- e + BH₃(CO) → H + BH₂(CO)+ + 2e (dissociative ionization, gas phase): B2GP-PLYP-D3(BJ)//ωB97X-D3(BJ) (remark: not checked against measurements) reaction threshold energy from thermochemistry at 0 K 11.73 eV
- the gas-phase dissociative electron attachment e⁻ + SeHPh → SeH + Ph⁻: PBE0-D3(BJ)//ωB97X-D3(BJ) (remark: not checked against measurements) reaction threshold energy from thermochemistry at 0 K 2.23 eV
- the gas-phase dissociative ionization e⁻ + AlFI2 → AlI2 + F⁺ + 2 e⁻: B2GP-PLYP-D3(BJ)//ωB97X-D3(BJ) (remark: not checked against measurements) reaction threshold energy from thermochemistry at 0 K 23.75 eV
- gas-phase dissociative ionization e⁻ + Zr(NCO)(OMe)3 → Zr(NCO)(OMe)2 + OCH3⁺ (rearranged) + 2 e⁻: r2SCAN-D4//ωB97X-D3(BJ) (remark: not checked against measurements) reaction threshold energy from thermochemistry at 0 K 12.13 eV
- formation of the Mo(CO)₂⁺/PF₃⁻ ion pair in electron collisions with free Mo(CO)₂(PF₃) molecules: B2GP-PLYP-D3(BJ)//ωB97X-D3(BJ) (remark: not checked against measurements) reaction threshold energy from thermochemistry at 0 K 10.15 eV
- O⁻ formation from gaseous IO₂ by electron-induced ion-pair dissociation, leaving IO⁺: CCSD(T)//ωB97X-D3(BJ) (remark: not checked against measurements) reaction threshold energy from thermochemistry at 0 K 10.81 eV
- H⁻ formation from gaseous IrH₂F by electron-induced ion-pair dissociation, leaving IrHF⁺: B2GP-PLYP-D3(BJ)//ωB97X-D3(BJ) (remark: not checked against measurements) reaction threshold energy from thermochemistry at 0 K 12.02 eV
- gas-phase dissociative electron attachment e⁻ + MoCpH(CO) → MoCp(CO) + H⁻: PBE0-D3(BJ)//ωB97X-D3(BJ) (remark: not checked against measurements; a ground state's spin is unsure) reaction threshold energy from thermochemistry at 0 K 2.01 eV
- gas-phase dissociative electron attachment e⁻ + WOCl4(PMe3) → WCl4(PMe3) + O⁻: r2SCAN-D4//ωB97X-D3(BJ) (remark: not checked against measurements) reaction threshold energy from thermochemistry at 0 K 4.32 eV
- dissociative attachment process e + ClF₂ → F + ClF⁻ in the gas phase: B2GP-PLYP-D3(BJ)//ωB97X-D3(BJ) (remark: not checked against measurements) reaction threshold energy from thermochemistry at 0 K -1.72 eV
- gas-phase dissociative electron attachment e⁻ + GeMe3(OPh) → GeMe2(OPh)⁻ + CH3: PBE0-D3(BJ)//ωB97X-D3(BJ) (remark: not checked against measurements) reaction threshold energy from thermochemistry at 0 K 1.40 eV
- gas-phase ion-pair formation e⁻ + GaMe2(NSi2H6) → GaMe2⁺ + NSi2H6⁻ + e⁻: PBE0-D3(BJ)//ωB97X-D3(BJ) (remark: not checked against measurements) reaction threshold energy from thermochemistry at 0 K 7.21 eV
- the gas-phase dissociative electron attachment e⁻ + Sn(tBu)(NMe2) → Sn(NMe2)⁻ + tBu: r2SCAN-D4//ωB97X-D3(BJ) (remark: not checked against measurements) reaction threshold energy from thermochemistry at 0 K 0.87 eV
- the gas-phase ion-pair formation e⁻ + HfF4(CO) → HfF3(CO)⁺ + F⁻ + e⁻: PBE0-D3(BJ)//ωB97X-D3(BJ) (remark: not checked against measurements) reaction threshold energy from thermochemistry at 0 K 10.42 eV
- gas-phase dissociative ionization e⁻ + SH(NEt2) → SH + NEt2⁺ (rearranged) + 2 e⁻: CCSD(T)//ωB97X-D3(BJ) (remark: not checked against measurements) reaction threshold energy from thermochemistry at 0 K 7.62 eV
- gas-phase dissociative electron attachment e⁻ + GaMe2(NEtMe) → GaMe2⁻ + NEtMe: PBE0-D3(BJ)//ωB97X-D3(BJ) (remark: not checked against measurements) reaction threshold energy from thermochemistry at 0 K 2.35 eV
- the gas-phase ion-pair formation e⁻ + Si(NH2)(NMe2)2 → Si(NMe2)2⁺ + NH2⁻ + e⁻: PBE0-D3(BJ)//ωB97X-D3(BJ) (remark: not checked against measurements) reaction threshold energy from thermochemistry at 0 K 9.38 eV
- gas-phase ion-pair formation e⁻ + TaF4(NHMe) → TaF3(NHMe)⁺ + F⁻ + e⁻: B2GP-PLYP-D3(BJ)//ωB97X-D3(BJ) (remark: not checked against measurements) reaction threshold energy from thermochemistry at 0 K 9.38 eV
- gas-phase negative ion formation via e⁻ + Co(O)H₂ → CoH₂ + O⁻: r2SCAN-D4//ωB97X-D3(BJ) (remark: not checked against measurements; the double hybrid and the other functionals disagree; a species has a lower, rearranged form; the neutral has a lower form) reaction threshold energy from thermochemistry at 0 K 2.51 eV
- e + RuHF₂ → H + RuF₂+ + 2e (dissociative ionization, gas phase): CCSD(T)//ωB97X-D3(BJ) (remark: not checked against measurements) reaction threshold energy from thermochemistry at 0 K 12.80 eV
- gas-phase dissociative ionization e⁻ + GaH(NMe2)2 → Ga(NMe2)2⁺ + H + 2 e⁻: PBE0-D3(BJ)//ωB97X-D3(BJ) (remark: not checked against measurements) reaction threshold energy from thermochemistry at 0 K 9.57 eV
- the gas-phase dissociative electron attachment e⁻ + Ir(Me-amd)(C2H4) → Ir(C2H4) + Me-amd⁻, Me-amd: N,N'-dimethylacetamidinato: r2SCAN-D4//ωB97X-D3(BJ) (remark: not checked against measurements) reaction threshold energy from thermochemistry at 0 K 2.01 eV
- gas-phase dissociative electron attachment e⁻ + tBu-amd → (CH3)2CNC(CH3)NC(CH3)3 + CH3⁻, parent molecule: the neutral radical of the N,N'-di-tert-butylacetamidinato ligand: ωB97M-V//ωB97X-D3(BJ) (remark: not checked against measurements) reaction threshold energy from thermochemistry at 0 K 0.66 eV
- gas-phase dissociative electron attachment e⁻ + GeCl(OMe) → Ge(OMe)⁻ + Cl: PBE0-D3(BJ)//ωB97X-D3(BJ) (remark: not checked against measurements) reaction threshold energy from thermochemistry at 0 K 3.54 eV
- the gas-phase dissociative electron attachment e⁻ + ZnMe(nPr) → ZnMe⁻ + nPr: ωB97M-V//ωB97X-D3(BJ) (remark: not checked against measurements) reaction threshold energy from thermochemistry at 0 K 2.11 eV
- the gas-phase dissociative electron attachment e⁻ + LaCl2(NMe2) → LaCl2 + NMe2⁻: PBE0-D3(BJ)//ωB97X-D3(BJ) (remark: not checked against measurements) reaction threshold energy from thermochemistry at 0 K 3.20 eV
- gas-phase negative ion formation via e⁻ + CoFCl₂ → CoCl₂ + F⁻: ωB97M-V//ωB97X-D3(BJ) (remark: not checked against measurements) reaction threshold energy from thermochemistry at 0 K -0.70 eV
- gas-phase DEA channel TaCl(OH) + e⁻ → TaCl + OH⁻: PBE0-D3(BJ)//ωB97X-D3(BJ) (remark: not checked against measurements; includes a large, rough spin-orbit shift; a ground state's spin is unsure) reaction threshold energy from thermochemistry at 0 K 4.13 eV
- gas-phase dissociative electron attachment e⁻ + InMe2(CF3) → InMe2 + CF3⁻: PBE0-D3(BJ)//ωB97X-D3(BJ) (remark: not checked against measurements) reaction threshold energy from thermochemistry at 0 K 1.13 eV
- gas-phase dissociative electron attachment e⁻ + SnCl3(NEt2) → SnCl2(NEt2) + Cl⁻: B2GP-PLYP-D3(BJ)//ωB97X-D3(BJ) (remark: not checked against measurements) reaction threshold energy from thermochemistry at 0 K -0.25 eV
- electron-attachment-induced CO loss from gas-phase W(C₂H₄)(CO)₄ giving W(C₂H₄)(CO)₃⁻: PBE0-D3(BJ)//ωB97X-D3(BJ) (remark: not checked against measurements) reaction threshold energy from thermochemistry at 0 K 0.09 eV
- gas-phase negative ion formation via e⁻ + InCl₂(OH₂) → InCl(OH₂) + Cl⁻: r2SCAN-D4//ωB97X-D3(BJ) (remark: not checked against measurements) reaction threshold energy from thermochemistry at 0 K -1.26 eV